Calculated properties

crystal & symmetry & system & theory & remark & result & experiment \\
\hline
Ca$_{2}$MnBr$_{6}$ & #148 & - & DD-RSH-CAM & - & magnetization M 0.56 μB per atom & - \\
Sr$_{2}$ScBiSn$_{2}$O$_{9}$ & #65 & - & OFR2 & - & hole effective mass (harmonic mean over directions) 1.363 m₀ & - \\
Sc4GaC2Sb & P-6m2 & - & GGA-PBEsol & - & B$_{0}$ 100 GPa & - \\
VMnCoCu & #47 & - & r²SCAN & doubtful; without LO-TO splitting & highest-frequency Γ mode without LO–TO splitting 299 cm-1 & - \\
Al$_{4}$B$_{3}$As$_{7}$ & #44 & - & SCAN & doubtful: it includes the strain energy of another functional's geometry & E$_{form}$ -0.21 eV per atom & - \\
Cd$_{5}$Mg$_{3}$Se$_{6}$Te$_{2}$ & #160 & - & optPBE-vdW & doubtful: the gap is so narrow that the bands may be inverted & electron effective mass m* 0.09 m₀ & - \\
GaAl$_{2}$N$_{2}$As & #156 & +0.75% biaxial strain in the (10-10) plane & r²SCAN & - & length of lattice vector c 17.07 Å; density 4.472 g/cc; average nearest-neighbor distance 2.014 Å; shortest bond length from N to its first coordination sphere 1.904 Å; largest N–ligand distance in the first coordination shell 2.007 Å; ε$_{zz}$ (z normal to the (10$\bar{1}$0) plane) -0.637 % & - \\
Pd$_{3}$NiCu$_{2}$ & #123 & - & MS0 & - & magnetization M 0.27 μB per atom & - \\
Ag$_{2}$HgSiS$_{2}$Se$_{2}$ & #5 & - & HSE & doubtful: it includes the strain energy of another functional's geometry & E$_{form}$ -0.39 eV per atom & - \\
hcp magnesium & - & +3% biaxial strain in the (0001) plane, other dimensions held & r²SCAN & without LO-TO splitting & highest-frequency Γ mode without LO–TO splitting 252 cm-1 & unstrained Mg (hcp, P63/mmc): highest zone-centre phonon 7.23 THz (290 K, Γ3+ mode, from force-constant fit to measured phonon data) \\
SiC (silicon carbide) & #156 & +2% uniaxial strain along [1-100], other dimensions held & GFN1-xTB (tight binding) & - & hole effective mass (harmonic mean over directions) 0.986 m₀; E(ε) − E(0) 5.535 meV atom⁻¹; σ (uniaxial, tension positive) 7.747 GPa & unstrained SiC (phase not stated): hole mass 1 m_e (mean value) \\
TaSi$_{3}$C$_{4}$ & #38 & at 6 GPa & SevenNet-0 (machine-learned potential) & - & average volume per atom 11.0 Å3/atom & - \\
CrB-type zirconium monosilicide & - & +1.5% uniaxial strain along [100] & r²SCAN & - & largest Si–ligand distance in the first coordination shell 2.931 Å; avg. transverse strain ε$_{T}$ -0.395 % & - \\
AgSn$_{2}$Sb & #74 & - & MS0 & doubtful: it includes the strain energy of another functional's geometry & E$_{form}$ 0.07 eV per atom & - \\
IrCo2 & P-3m1 & +1.6% biaxial strain in the (0001) plane & MACE-MPA-0 (machine-learned potential) & - & E(ε) − E(0) 10.88 meV atom⁻¹; avg. in-plane stress (+ = tension) 8.410 GPa & - \\
Sn$_{2}$PtS$_{6}$ & #12 & -0.5% biaxial strain in the (001) plane & rev-vdW-DF2 & - & E(ε) − E(0) 0.377 meV atom⁻¹; avg. in-plane stress (+ = tension) -0.431 GPa & - \\